First-principles data

PBEsol predicts that ordered Pb4MgTe0.5S2.5Se2 (space group Amm2) (remark: doubtful: the cell and its end members may not have kept one structure) has a mixing enthalpy with respect to I4mm Pb4MgS3Se2 and I4mm Pb4MgTe3Se2 of 22.39 meV/atom.

WC gives MgPb4Te2SSe2 (space group I4mm) (remark: doubtful: it includes the strain energy of another functional's geometry) a mixing enthalpy with respect to I4mm Pb4MgS3Se2 and I4mm Pb4MgTe3Se2 of 34.47 meV/atom.